First-principles data

Crystal & Case & Method & Remark & Electric quadrupole coupling constant C_Q of the O-17 nucleus [MHz] & Quadrupolar asymmetry parameter ηQ \\
\hline
amorphous phase of InGaZnO4 (270 K/ps quench) & O atom (neighbours Zn at 1.93 Å (which has 4 O), Zn at 2.09 Å (4 O), In at 2.18 Å (4 O), In at 2.23 Å (6 O); 3.15 Å from the defect) at an O vacancy (charge 0; the missing O was bonded to 2 In and 1 Ga; nearest metals In at 1.7 Å, In at 1.8 Å, Ga at 2.4 Å, Ga at 3.5 Å and In at 3.7 Å) & DFT (r2SCAN) & such values missed their lab check; a learned potential made the glass; includes a lasting rearrangement of the glass & 2.35 & 0.52 \\